Computed values

crystal; symmetry; theory; atomic volume [Å3/atom]
barium calcium arsenide (BaCaAs12); Pm; optB88-vdW; 26